MgCdGe2As4 (I-4), at 2 GPa | SCAN | computed smallest direct gap 0.774 eV
Mg5ZnO6 (#123), pressurized to 4.5 GPa | HSE06 | computed smallest direct gap 5.771 eV